First-principles data

According to DFT (r2SCAN), MnPt8Al2 [No. 12] has a field gradient Vzz (Mn) of -2.76 ×10²¹ V/m², a field gradient's asymmetry (Mn) of 0.17, a quadrupole coupling size (Mn) of 22.0 MHz, a highest NQR line (Mn) of 6.56 MHz, a field gradient Vzz (Al) of -1.44 ×10²¹ V/m² and a field gradient's asymmetry (Al) of 0.25.

At the r2SCAN+U level, MgMnAsO6 [No. 163] shows a field gradient Vzz (O) of 6.46 ×10²¹ V/m², a field gradient's asymmetry (O) of 0.96, a quadrupole coupling size (O) of 4.00 MHz and a highest NQR line (O) of 1.06 MHz.

At the DFT (r2SCAN) level, Hf2WSi2 [No. 127] shows a field gradient Vzz (Hf) of -10.8 ×10²¹ V/m², a field gradient's asymmetry (Hf) of 0.63, a quadrupole coupling size (Hf) of 878 MHz, a highest NQR line (Hf) of 180 MHz, a field gradient Vzz (W) of 12.3 ×10²¹ V/m² and a field gradient's asymmetry (W) of 0.00.

According to r2SCAN+rVV10, Sr2CaSe3 [No. 71] has a field gradient Vzz (Sr) of -0.54 ×10²¹ V/m², a field gradient's asymmetry (Sr) of 0.95, a quadrupole coupling size (Sr) of 4.00 MHz, a highest NQR line (Sr) of 0.615 MHz, a field gradient Vzz (Ca) of 0.75 ×10²¹ V/m² and a field gradient's asymmetry (Ca) of 0.51.

At the DFT (r2SCAN) level, Y4SeS3 [No. 221] shows a field gradient Vzz (Se) of 0.00 ×10²¹ V/m², a field gradient Vzz (S) of 0.06 ×10²¹ V/m², a field gradient's asymmetry (S) of 0.00, a quadrupole coupling size (S) of 0.099 MHz and a highest NQR line (S) of 0.049 MHz.

At the DFT (r2SCAN) level, YMnInS3 [No. 62] shows a field gradient Vzz (Y) of 7.55 ×10²¹ V/m², a field gradient's asymmetry (Y) of 0.56, a field gradient Vzz (Mn) of -5.35 ×10²¹ V/m², a field gradient's asymmetry (Mn) of 0.50, a quadrupole coupling size (Mn) of 42.7 MHz and a highest NQR line (Mn) of 12.3 MHz.

At the DFT (r2SCAN) level, BaPd2Ga5 [No. 71] shows a field gradient Vzz (Ba) of 8.03 ×10²¹ V/m², a field gradient's asymmetry (Ba) of 0.07, a quadrupole coupling size (Ba) of 45.8 MHz and a highest NQR line (Ba) of 22.9 MHz.

At the DFT (r2SCAN) level, WFe2Ni9 [No. 123] shows a field gradient Vzz (W) of 3.11 ×10²¹ V/m², a field gradient's asymmetry (W) of 0.00, a field gradient Vzz (Fe) of -0.20 ×10²¹ V/m² and a field gradient's asymmetry (Fe) of 0.00.

At the DFT (r2SCAN) level, TiNi5Al4 [No. 123] shows a field gradient Vzz (Ti) of 0.25 ×10²¹ V/m², a field gradient's asymmetry (Ti) of 0.00, a quadrupole coupling size (Ti) of 1.49 MHz and a highest NQR line (Ti) of 0.319 MHz.

According to r2SCAN+U, Rb2SrPu2O7 [Aem2] has a field gradient Vzz (Rb) of -3.25 ×10²¹ V/m², a field gradient's asymmetry (Rb) of 0.21, a quadrupole coupling size (Rb) of 10.5 MHz, a highest NQR line (Rb) of 5.28 MHz, a field gradient Vzz (Sr) of 6.02 ×10²¹ V/m² and a field gradient's asymmetry (Sr) of 0.13.

At the DFT (r2SCAN) level, Ba3LaAl2O8 [No. 13] shows a field gradient Vzz (La) of -15.6 ×10²¹ V/m², a field gradient's asymmetry (La) of 0.14, a quadrupole coupling size (La) of 77.6 MHz, a highest NQR line (La) of 16.6 MHz, a field gradient Vzz (Al) of -0.47 ×10²¹ V/m² and a field gradient's asymmetry (Al) of 0.60.

According to DFT (r2SCAN), Zr2Pt9Sb [No. 123] has a field gradient Vzz (Zr) of -0.49 ×10²¹ V/m², a field gradient's asymmetry (Zr) of 0.00, a quadrupole coupling size (Zr) of 2.09 MHz, a highest NQR line (Zr) of 0.628 MHz, a field gradient Vzz (Sb) of 6.04 ×10²¹ V/m² and a field gradient's asymmetry (Sb) of 0.00.